Compound  Symmetry  Method  Result
FrLa2AgS4  Cmcm  r2SCAN+rVV10  average atomic basin volume of francium from Bader analysis 38.9 Å3; average atomic basin volume of silver from Bader analysis 20.2 Å3; average atomic basin volume of lanthanum from Bader analysis 21.7 Å3; average atomic basin volume of sulfur from Bader analysis 31.4 Å3
V<sub>3</sub>Mo<sub>7</sub>  C2/m, no. 12  r2SCAN  average atomic basin volume of vanadium from Bader analysis 10.7 Å3; average atomic basin volume of molybdenum from Bader analysis 16.6 Å3
SrAgGe  Imm2, no. 44  r2SCAN  average atomic basin volume of strontium from Bader analysis 19.1 Å3; average atomic basin volume of silver from Bader analysis 25.6 Å3; average atomic basin volume of germanium from Bader analysis 26.9 Å3
YPdCu<sub>2</sub>Ga<sub>4</sub>  R-3m, no. 166  r2SCAN  average atomic basin volume of yttrium from Bader analysis 16.5 Å3; average atomic basin volume of palladium from Bader analysis 17.6 Å3; average atomic basin volume of copper from Bader analysis 14.7 Å3; average atomic basin volume of gallium from Bader analysis 16.8 Å3
Nd<sub>2</sub>MgGe<sub>2</sub>  P4/mbm, no. 127  r2SCAN  average atomic basin volume of neodymium from Bader analysis 22.7 Å3; average atomic basin volume of magnesium from Bader analysis 14.3 Å3; average atomic basin volume of germanium from Bader analysis 31.4 Å3
CaPd<sub>3</sub>S<sub>4</sub>  Pm-3n, no. 223  r2SCAN  average atomic basin volume of calcium from Bader analysis 12.5 Å3; average atomic basin volume of palladium from Bader analysis 18.0 Å3; average atomic basin volume of sulfur from Bader analysis 20.3 Å3
KTmSe<sub>2</sub>  R-3m, no. 166  r2SCAN+rVV10  average atomic basin volume of potassium from Bader analysis 21.0 Å3; average atomic basin volume of thulium from Bader analysis 15.2 Å3; average atomic basin volume of selenium from Bader analysis 37.1 Å3
FeNi<sub>3</sub>  Pmmm, no. 47  r2SCAN  average atomic basin volume of iron from Bader analysis 10.4 Å3; average atomic basin volume of nickel from Bader analysis 11.0 Å3